Computed values

Q: What does PBE give for a neutral Si vacancy (4-fold site) in Si4N4SO in Cm (30-atom cell) (remark: doubtful: the moment doesn't fit the electron count, so bands are partly filled on this k-mesh)?
A: The net spin magnetic moment per cell is 2.866 μB and the largest atomic spin magnetic moment is 0.509 μB.

Task: estimate the PBE result for a neutral I vacancy (next to 3 Mg) in a sheet of CaMg2I6 (27-atom cell) (remark: doubtful: a missing or small moment may come from starting with too little spin, or none).
Answer: net spin magnetic moment per cell 0.000 μB and largest atomic spin magnetic moment 0.000 μB

Q: What does LDA give for Sn substituting for Al in a sheet of AlS (1 in 18) (remark: doubtful)?
A: The net spin magnetic moment per cell is 0.419 μB and the largest atomic spin magnetic moment is 0.029 μB.

Task: estimate the BLYP+U result for neutral Zn on the Sn site (Zn_Sn) in normal spinel dizinc stannate (28 atoms per supercell) (remark: doubtful: the moment doesn't fit the electron count, so bands are partly filled on this k-mesh).
Answer: net spin magnetic moment per cell 1.131 μB and largest atomic spin magnetic moment 0.121 μB

Q: What does PBE give for N replacing O (N_O) (site 7 of 8) in Zr2MoWO10 in Cm, no. 8 (N doping level: 10%)?
A: The net spin magnetic moment per cell is 1 μB and the largest atomic spin magnetic moment is 0.675 μB.

Task: estimate the PBE+D3(BJ) result for a neutral S monovacancy (V_S) (site 2 of 3) in HfSSe in P3m1, no. 156 (36 atoms per supercell) (remark: doubtful: the moment doesn't fit the electron count, so bands are partly filled on this k-mesh).
Answer: net spin magnetic moment per cell 1.746 μB and largest atomic spin magnetic moment 0.196 μB

Q: What does WC give for a neutral Bi monovacancy (V_Bi) (site 1 of 2) in PbBi2ZrO6 in R3, no. 146 (30 atoms per supercell) (remark: doubtful)?
A: The net spin magnetic moment per cell is 0.000 μB and the largest atomic spin magnetic moment is 0.000 μB.

Q: What does PBEsol give for Ti replacing Sc (Ti_Sc) (site 1 of 3) in Sc5In2N7 in R-3m, no. 166 (Ti doping level: 20%) (remark: doubtful)?
A: The net spin magnetic moment per cell is 0.110 μB and the largest atomic spin magnetic moment is 0.070 μB.